First-principles data

DFT (PBEsol) gives VMnSr₂O₆ (P4/mmm) a total magnetic moment per atom of 0.28 Bohr magnetons per atom.